Calculated properties

formula & symmetry & system & functional & result \\
\hline
(1 1 0) orthorhombic La2TiO5 surface & - & - & DFT (r2SCAN) & surface energy 0.79 J/m² \\
(2 1 2) ordered Ta0.5Nb0.5 surface & P4/nmm & - & DFT (r2SCAN) & surface energy 2.71 J/m² \\
Ag3Al5S9 & P1 & - & r2SCAN+rVV10 & bulk modulus 54 GPa \\
Hg3ZnBeSe5 & P1 & - & r2SCAN+rVV10 & binding energy of a hydrogen-like donor 3.1 meV; orbital radius of a hydrogen-like donor 134.0 Å; static permittivity that screens a point charge 17.1 \\
Ta5SeS & I4mm & - & r2SCAN+D4 & density 13.39 g/cm³; energy above competing phases 27 meV/atom; states at Fermi level 0.56 per eV per atom \\
(0001) Zn4Sb2O9 surface & P-3c1 & - & the study of adsorption in HSE06+D4 (starting from r2SCAN's structures) & adsorption energy of H by HSE06+D4 0.67 eV \\
Cu3ScO6 & Ia-3 & - & r2SCAN+U & volume 12.2 Å³ per atom \\
CuVMoS4 & P21/c & - & DFT (r2SCAN) & bulk modulus 95 GPa \\
NdAgO2 & R-3m & - & DFT (r2SCAN) & bulk modulus 106 GPa \\
chalcopyrite silver indium disulfide & I-42d & - & r2SCAN+rVV10 & energy of formation -0.56 eV per atom \\
HeTa4P & I422 & no spin & DFT (r2SCAN) & energy of formation 0.25 eV per atom \\
Pt4ZnAl4Si3 & R3m & (0001) surface, slab: large & DFT (r2SCAN) & adsorption energy of H by r2SCAN -0.52 eV \\